{"formula": "interstitial oxygen in low-density amorphous InGaZnO₄ (4.75 g/cm³)", "case": "at a site where it rests at charge 0 as a peroxide ion, with O bonded to Ga at 1.84 Å, and O bonded to Zn at 1.90 Å, In at 2.18 Å", "xc": "hybrid DFT (HSE06)", "remark": "a learned potential made the glass; not checked against measurements, and a related check on crystals missed; the RPA puts such levels lower in energy; one site in one model", "transition level below conduction band (0/-2) [eV]": 0.93}
{"formula": "amorphous indium gallium zinc oxide with an atomic ratio of In:Ga:Zn = 1:1:2", "case": "O atom (bonded to 1 In and 3 Zn; 3.85 Å from the defect) at an O vacancy holding one H (charge -1; as H on metal; the missing O was bonded to 1 In and 2 Zn; nearest metals Zn at 1.9 Å, Zn at 2.3 Å, Zn at 2.9 Å, In at 2.9 Å and Zn at 3.3 Å)", "xc": "DFT (r2SCAN)", "remark": "such values missed their lab check; a learned potential made the glass; it may ionize in a larger cell; metals trap two of the electrons, and in HSE06 such forms are almost never as stable as charge +1; includes a lasting rearrangement of the glass", "quadrupole coupling C_Q of ¹⁷O [MHz]": -2.94, "field-gradient asymmetry η": 0.61}
{"formula": "H-H bond scission in adsorbed H₂ to give 2 H* on Ir(111) precovered by 9.7 O nm⁻²", "case": "lateral cell area: 1.03 nm²", "xc": "r2SCAN+rVV10//rev-vdW-DF2", "remark": "the same calculation in rev-vdW-DF2 missed its lab check on clean surfaces' barriers; the layer rearranges into a higher form than its reference, and a lower one may exist; the barrier may be too high, as the path starts above the reactants' lowest state; a stray imaginary mode, so a lower structure may lie near; the search may have missed a lower arrangement of the layer; DFT didn't follow the whole path", "reverse activation barrier from the separately adsorbed products [eV]": 0.64}
{"formula": "gas-phase ion-pair formation e⁻ + ScCl2(SMe) → ScCl(SMe)⁺ + Cl⁻ + e⁻", "xc": "PBE0-D3(BJ)//ωB97X-D3(BJ)", "remark": "not checked against measurements", "thermochemical threshold energy at 0 K [eV]": 8.17}
{"formula": "diamond cubic Si", "sg": "Fd-3m", "case": "interstitial Rh, charge 0, spin 1/2, about C2v symmetry, nucleus: Si with 4 Si at 2.32 to 2.40 Å and 1 Rh at 2.41 Å, 2.41 Å from the atom with the most spin, mean of 2 alike", "xc": "DD-PBE0 on HSE06 geometries", "remark": "sensitive to the k-mesh", "net spin on the atom (in its Voronoi cell) [electrons]": 0.058}
{"formula": "H₃O⁺-assisted cleavage of the Si–O bond by H₃PO₄ in water for the Si(OH)₃-OSiH₃ cluster model of SiO₂", "case": "1 M pre-complexed etchant, +3 explicit H2O, associative route", "xc": "ωB97M-V/SMD//B3LYP-D4", "remark": "this method missed its lab check", "electronic energy of the reactant complex relative to the separated reactants [kJ/mol]": -52.0, "electronic energy of the first transition state relative to the separated reactants (Si-O forms and 2 H transfers) [kJ/mol]": -3.8, "electronic energy of the first intermediate relative to the separated reactants (adduct) [kJ/mol]": -25.5, "electronic energy of the second transition state relative to the separated reactants (H transfer) [kJ/mol]": -2.1, "electronic energy of the second intermediate relative to the separated reactants (adduct) [kJ/mol]": -9.1, "electronic energy of the third transition state relative to the separated reactants (Si-O breaks and H transfer) [kJ/mol]": 8.0}
{"formula": "the aqueous reaction HF + Si(OH)3(OB(OH)2) → BF(OH)2 + Si(OH)4", "case": "undissociated molecules at 1 mol/L in pure water, no explicit solvent", "xc": "ωB97M-V/SMD//B3LYP-D4", "remark": "ωB97M-V favors borates' fluorination far too much, to judge by measurements; the continuum hydrates HF too weakly", "Gibbs energy of reaction at 25 °C [kJ/mol]": -24.8, "electronic energy of reaction [kJ/mol]": -15.8}
{"formula": "interstitial O near the a-HfO₂/a-SiO₂ interface", "case": "2.2 Å into the amorphous SiO2 from interface 2, bonded to 1 O + 1 Si at charge 0, bonded to 1 Hf + 1 Si at charge -2", "xc": "DFT (r2SCAN)", "remark": "one site in one model; a metastable level in HSE06; includes a wider rearrangement of the stack; the defect moves or rebonds away from this site; not converged with the cell's size; the same calculation in HSE06 missed its lab check", "transition level above valence band of amorphous HfO2 (0/-1) [eV]": 0.78, "transition level above valence band of amorphous HfO2 (-1/-2) [eV]": 0.48}